Calculated properties

When interstitial Si (Si_i) in bixbyite In2O3 (charge state +4) is calculated with r2SCAN, the d(Si–O) for the 2 closest O atoms is 1.61 Å, the Si–O stretching force constant for the 2 nearest O neighbors is 27.1 eV/Å², the interatomic distance r(Si–O) to the 3rd through 4th closest O atoms is 1.65 Å and the k_stretch(Si–O) for the 3rd–4th nearest O is 22.1 eV/Å².